First-principles data

VW₃S₃Se₅ in P3m1, trigonal / rev-vdW-DF2 / calculated density 7.832 g/cm^3 / average nearest-neighbor distance 2.479 Å / unit-cell edge length a 3.256 Å / unit-cell parameter c 25.26 Å / W-site bond length averaged over the 6 nearest neighbours 2.520 Å